{"formula": "gas-phase ion-pair formation e⁻ + Ru(CO)3(tBu-dad) → Ru(CO)3⁻ + tBu-dad⁺ + e⁻", "case": "tBu-dad: 1,4-di-tert-butyl-1,4-diazabutadiene", "xc": "ωB97M-V//ωB97X-D3(BJ)", "remark": "not checked against measurements", "thermochemical threshold at 0 K [eV]": 9.20}
{"formula": "the gas-phase dissociative ionization e⁻ + SiMe3(NiPr2) → SiMe2(NiPr2)⁺ + CH3 + 2 e⁻", "xc": "r²SCAN-D4//ωB97X-D3(BJ)", "remark": "not checked against measurements", "thermochemical threshold at 0 K [eV]": 8.80}
{"formula": "the gas-phase dissociative electron attachment e⁻ + WCl4(NH2) → WCl4 + NH2⁻", "xc": "B2GP-PLYP-D3(BJ)//ωB97X-D3(BJ)", "remark": "not checked against measurements", "thermochemical threshold at 0 K [eV]": 2.58}
{"formula": "gas-phase ion-pair dissociation e⁻ + MoCl5(OH) → MoCl4(OH)⁺ + Cl⁻ + e⁻", "xc": "PBE0-D3(BJ)//ωB97X-D3(BJ)", "remark": "not checked against measurements", "thermochemical threshold at 0 K [eV]": 6.75}
{"formula": "Br⁻ production by DEA to gas-phase GaOBr with GaO as the neutral fragment", "xc": "r²SCAN-D4//ωB97X-D3(BJ)", "remark": "not checked against measurements", "thermochemical threshold at 0 K [eV]": -0.14}
{"formula": "gas-phase reaction e + C2F2 → C2F + F⁺ + 2e", "case": "parent molecule: difluoroacetylene", "xc": "ωB97M-V//ωB97X-D3(BJ)", "thermochemical threshold at 0 K [eV]": 22.78}
{"formula": "gas-phase dissociative ionization e⁻ + SiH2(iPr) → SiH2⁺ + iPr + 2 e⁻", "xc": "r²SCAN-D4//ωB97X-D3(BJ)", "remark": "not checked against measurements", "thermochemical threshold at 0 K [eV]": 11.40}
{"formula": "gas-phase dissociative ionization e⁻ + Me2SO2 → CH3SO2CH2 + H⁺ + 2 e⁻", "case": "parent molecule: dimethyl sulfone", "xc": "PBE0-D3(BJ)//ωB97X-D3(BJ)", "remark": "not checked against measurements", "thermochemical threshold at 0 K [eV]": 17.93}
{"formula": "gas-phase negative ion formation via e⁻ + OsCl4 → OsCl3⁻ + Cl", "xc": "ωB97M-V//ωB97X-D3(BJ)", "remark": "not checked against measurements; a ground state's spin is unsure", "thermochemical threshold at 0 K [eV]": -0.40}
{"formula": "gas-phase ion-pair formation e⁻ + AuMe(N2) → AuMe⁻ + N2⁺ + e⁻", "xc": "r²SCAN-D4//ωB97X-D3(BJ)", "remark": "not checked against measurements", "thermochemical threshold at 0 K [eV]": 15.64}
{"formula": "F⁻ production by DEA to gas-phase InHFCl with InHCl as the neutral fragment", "xc": "ωB97M-V//ωB97X-D3(BJ)", "remark": "not checked against measurements", "thermochemical threshold at 0 K [eV]": 1.47}
{"formula": "gas-phase ion-pair dissociation e⁻ + FeCl2(CO) → FeCl(CO)⁺ + Cl⁻ + e⁻", "xc": "B2GP-PLYP-D3(BJ)//ωB97X-D3(BJ)", "remark": "not checked against measurements", "thermochemical threshold at 0 K [eV]": 8.15}
{"formula": "gas-phase ion-pair dissociation e⁻ + NbFCl → NbCl⁺ + F⁻ + e⁻", "xc": "r²SCAN-D4//ωB97X-D3(BJ)", "remark": "not checked against measurements", "thermochemical threshold at 0 K [eV]": 10.43}
{"formula": "gas-phase reaction e + SnOCl2 → SnCl2 + O⁺ + 2e", "xc": "CCSD(T)//ωB97X-D3(BJ)", "remark": "not checked against measurements", "thermochemical threshold at 0 K [eV]": 15.89}
{"formula": "gas-phase ion-pair formation e⁻ + InCl3(NHMe2) → InCl2(NHMe2)⁺ + Cl⁻ + e⁻", "xc": "ωB97M-V//ωB97X-D3(BJ)", "remark": "not checked against measurements", "thermochemical threshold at 0 K [eV]": 7.26}
{"formula": "dipolar dissociation (DD) of an isolated TiCl3(OAc) molecule by electron impact to give TiCl3⁻ and isomerized OAc⁺", "xc": "ωB97M-V//ωB97X-D3(BJ)", "remark": "not checked against measurements; far from the other functionals", "thermochemical threshold at 0 K [eV]": 9.33}